harmonic transition-state theory on optB88-vdW//rev-vdW-DF2 run on the reaction Rh(CH2CHCH2)3* → Rh(CH2CHCH2)2(CH2CHCH)* + H* on Rh(111) precovered with 3.8 NH per nm², 1.57 nm² cell (remark: the same calculation in rev-vdW-DF2 missed its lab check on clean surfaces' barriers; may be too fast, as any rise to the separated fragments isn't counted) finished: log10 k_f(200 °C) in s⁻¹ = 4.0, log10 k_f(300 °C) in s⁻¹ = 5.7
harmonic transition-state theory on rev-vdW-DF2 run on the reaction Ir(CH2CHCH2)(CO)3* → Ir(CH2CCH2)(CO)3* + H* on Ir(111) precovered with 7.4 O per nm², 1.61 nm² cell (remark: this method missed its lab check on clean surfaces' barriers; a ligand is bound by another atom than usual; an adsorbed state may be short-lived; the barrier may be far too high, as the path may not begin at the reactant's lowest pose; may be too fast, as any rise to the separated fragments isn't counted) finished: log10 k_f(200 °C) in s⁻¹ = 6.1, log10 k_f(300 °C) in s⁻¹ = 7.4, log10 k_f(400 °C) in s⁻¹ = 8.3
harmonic transition-state theory on optB88-vdW//rev-vdW-DF2 run on reaction Ru(cod)(CO)3* + O* → Ru(cod)(CO)2* + CO2* on Ru(0001) precovered with 7.5 O per nm², 1.59 nm² cell, cod: 1,5-cyclooctadiene (remark: the same calculation in rev-vdW-DF2 missed its lab check on clean surfaces' barriers; a ligand is bound by another atom than usual; the barrier may be too low, as DFT didn't follow the whole path; DFT didn't follow the whole path; may be too fast, as any rise to the separated fragments isn't counted) finished: common logarithm of the rate constant of the forward reaction in s⁻¹ per site, at 200 °C and unit coverages = -5.8, common logarithm of the rate constant of the forward reaction in s⁻¹ per site, at 300 °C and unit coverages = -2.4, common logarithm of the rate constant of the forward reaction in s⁻¹ per site, at 400 °C and unit coverages = 0.0
harmonic transition-state theory on RPBE//rev-vdW-DF2 run on the reaction MoO(C6H6)* → Mo(C6H6)* + O* on Mo(110) precovered with 10.7 O per nm², 1.12 nm² cell (remark: the layer rearranges into a higher form than its reference, and a lower one may exist; the layer has a lower arrangement that the search missed; the barrier may be far too high, as the path may not begin at the reactant's lowest pose; may be too fast, as any rise to the separated fragments isn't counted) finished: log10 k_f(200 °C) in s⁻¹ = -6.6, log10 k_f(400 °C) in s⁻¹ = -0.7